Computed values

- α-cristobalite SiO2(101) with a single-silanol density of 4.9 nm⁻², band of the Si-O stretch of OH bonded to Si (mixed with the bend of OH bonded to Si; motion of the slab's own bonds; 5 modes per cell) at the reacting site before the step O-H* + Ir(EtCp)(cod) → O-Ir(cod)* + EtCpH (cod = 1,5-cyclooctadiene), supercell cross-section 1.6 nm²: rev-vdW-DF2 avg. bond length (stretching bonds) 1.644 Å